Computed values

We ran r²SCAN on LiGdW2O8 (P2/c, #13) and found that its electron mass (along b) is 4.3 m_e, its electron mass (at 6° from the normal to the bc plane) is 5.2 m_e and its electron mass (at 6° from c) is 17 m_e.
We ran r²SCAN on Mg4MnTa3N8 (R-3m) and found that its magnetisation is 0.31 T and its spin polarisation at Fermi level is 36 %.
When RbAgFeCl5 (C2/c, #15) is calculated with r2SCAN+U+rVV10 shifted to the HSE06 gap, the refractive index at 589 nm (at 10° from c) is 1.52, the refractive index at 589 nm (at 34° from a) is 2.21 and the refractive index at 589 nm (at 14° from b) is 2.32.
We ran r²SCAN on NaAlP2O7 (P21/c, #14) and found that its quadrupole coupling size (Al) is 1.43 MHz and its highest NQR line (Al) is 0.397 MHz.
When Mg3MoO6 (R-3, #148) is calculated with r2SCAN shifted to the HSE06 gap, the refractive index at long wavelengths is 2.12, the electronic permittivity is 4.49, the refractive index at 589 nm is 2.22, the birefringence at long wavelengths is 0.025, the birefringence at 589 nm is 0.032 and the Abbe number is 15.
When Sr3AlSb3 (Cmce, #64) is calculated with r2SCAN+rVV10, the shear modulus is 21.2 GPa, the Young's modulus is 53.9 GPa, the Poisson ratio is 0.27, the density is 4.56 g/cm³, the hydrostatic bulk modulus is 38.7 GPa and the universal anisotropy index is 0.14. In the lab, Sr3AlSb3 (Cmce) shows a density of 4.68 g/cm³ (orthorhombic, experimental) and a bulk modulus of 34.2 GPa (speed of sound).
We ran r2SCAN+rVV10 on C11H14Cl2O (P21, #4) and found that its field gradient Vzz (O) is -17.8 ×10²¹ V/m², its field gradient's asymmetry (O) is 0.25, its quadrupole coupling size (O) is 11.0 MHz and its highest NQR line (O) is 3.27 MHz.
We ran r²SCAN on Ni5Al2Ge (I4/mmm, #139) and found that its resistivity times mean free path along worst axis is 15.1 ×10⁻¹⁶ Ω m².
When Ba3CaTc2O9 (P-3m1, #164) is calculated with r²SCAN, the field gradient Vzz (Ca) is -1.04 ×10²¹ V/m², the field gradient's asymmetry (Ca) is 0.54, the quadrupole coupling size (Ca) is 1.02 MHz, the highest NQR line (Ca) is 0.213 MHz, the field gradient Vzz (Tc) is 4.52 ×10²¹ V/m² and the field gradient's asymmetry (Tc) is 0.17.
We ran r²SCAN on Cu2CdGeSeS3 (Cm) and found that its electron mass (at 7° from the normal to the ab plane) is 0.12 m_e, its electron mass (at 7° from a) is 0.14 m_e and its electron mass (along b) is 0.15 m_e.
We ran r²SCAN on ScTiRu2 (Fm-3m, #225) and found that its computed band gap is 0.0 eV.
We ran r2SCAN+rVV10 on SrIn8Bi6 (R-3, #148) and found that its field gradient Vzz (Sr) is 1.27 ×10²¹ V/m², its field gradient's asymmetry (Sr) is 0.00, its quadrupole coupling size (Sr) is 9.36 MHz, its highest NQR line (Sr) is 1.56 MHz, its field gradient Vzz (Bi) is -24.6 ×10²¹ V/m² and its field gradient's asymmetry (Bi) is 0.18.
When Pd2PtP (Pnma, #62) is calculated with r²SCAN, the unscreened plasma energy of free electrons is 3.48 eV, the least unscreened plasma energy over polarisations is 3.31 eV, the lowest plasmon is 18.59 eV, the plasmonic quality −ε1/ε2 at 633 nm is 0.21, the sunlight absorbed by an opaque piece is 43 % and the daylight through a 10 nm film is 30 %.
We ran r²SCAN on Ba12MgAg6 (Im-3, #204) and found that its magnetic moment is 0.1 μB per atom.
We ran r²SCAN on Sc10Ga3As3 (P-62m) and found that its field gradient Vzz (Ga) is 6.59 ×10²¹ V/m², its field gradient's asymmetry (Ga) is 0.17, its quadrupole coupling size (Ga) is 27.2 MHz, its highest NQR line (Ga) is 13.7 MHz, its field gradient Vzz (As) is 6.62 ×10²¹ V/m² and its field gradient's asymmetry (As) is 0.27.
When LaNiAgGe2 (I-4m2, #119) is calculated with r²SCAN, the electrons per atom (filled shells, La 5d) is 2.2, the band centre from the Fermi level (filled shells, La 5d) is -2.49 eV, the electrons per atom (filled shells, La 4f) is 0.2, the band centre from the Fermi level (filled shells, La 4f) is -1.84 eV, the electrons per atom (filled shells, Ni 3d) is 8.9 and the band centre from the Fermi level (filled shells, Ni 3d) is -1.46 eV.
We ran r2SCAN+U on PaNbMoO6 (P-31c, #163) and found that its electron effective mass is 3.30 electron masses.
When LiPtRhO4 (Imma, #74) is calculated with r²SCAN, the distance to the next valence band is 0.00 eV.
We ran GW (G₀W₀@r2SCAN) on BaRu2O6 (P-31m, #162) and found that its computed least direct gap is 1.38 eV, its quasiparticle weight at valence top is 0.68 and its quasiparticle weight at conduction bottom is 0.67.
We ran r²SCAN on SrSiTeO6 (P312, #149) and found that its distance to the next valence band is 0.03 eV.
We ran r²SCAN on Fe2SbS3 (Pm, #6) and found that its resistivity times mean free path along worst axis is 115 ×10⁻¹⁶ Ω m².
When Sr6In2N (Fm-3m, #225) is calculated with r²SCAN, the site moments (Sr) is 0.04 μB and the site moments (In) is 0.31 μB.
We ran r²SCAN on La17Al4Si9N33 (F-43m, #216) and found that its electrons per atom (filled shells, Si 3p) is 1.0, its band centre from the valence band top (filled shells, Si 3p) is -3.95 eV, its electrons per atom (filled shells, N 2p) is 4.2 and its band centre from the valence band top (filled shells, N 2p) is -2.14 eV.
When NaCdInCl6 (P-31c, #163) is calculated with r2SCAN+rVV10, the energy above hull is 0.0 meV/atom, the cohesive energy is 3.05 eV/atom and the density is 3.41 g/cm³.
When BaAuZn2Sn (I4mm, #107) is calculated with r²SCAN, the reflectance (450 nm) is 54 %, the reflectance (550 nm) is 59 %, the reflectance (633 nm) is 56 % and the reflectance (650 nm) is 56 %.
When ordered Zr0.25Ti0.75Au (P4mm, #99) is calculated with r²SCAN, the absorption of a small sphere in water (400 to 700 nm) is 14 μm²/μm³ and the absorption of a small sphere in water (700 to 1350 nm) is 4.1 μm²/μm³.
When RbCu4Cl7 (Pmn21, #31) is calculated with r2SCAN+U+rVV10, the formation energy is -1.0 eV per atom.
We ran r2SCAN+rVV10 on CsNaZrCl6 (P-31c, #163) and found that its electron mass (in the ab plane) is 13 m_e and its electron mass (along c) is 19 m_e.
When BaCeI4 (C2/c) is calculated with r2SCAN+U, the elastic constant (C11) is 42.9 GPa, the elastic constant (C12) is 8.1 GPa, the elastic constant (C13) is 9.7 GPa, the elastic constant (C22) is 37.3 GPa, the elastic constant (C23) is 11.4 GPa and the elastic constant (C33) is 43.0 GPa.
When Ba3Pd2Ga3 (Cmcm, #63) is calculated with r²SCAN, the electrons per atom (filled shells, Ga 4p) is 2.5 and the band centre from the Fermi level (filled shells, Ga 4p) is -1.83 eV.
When Ti2VS4 (C2/m, #12) is calculated with r²SCAN, the formation energy is -1.6 eV per atom.
We ran r²SCAN on Sr2YScS4 (P2/m) and found that its permittivity at 633 nm (ε1) is -0.78 and its permittivity at 633 nm (ε2) is 1.9.